Calculated properties

Calculations on a single Ti adatom on Cu(110) under 3% of biaxial tension with GGA-PBEsol (remark: the same calculation in r2SCAN+rVV10 missed its lab check on metal adatoms; the adatom is metastable, as it's lower once it enters or rearranges the surface) yield an energy of adsorption from the free atom (negative for stable adsorption) of -4.710 eV.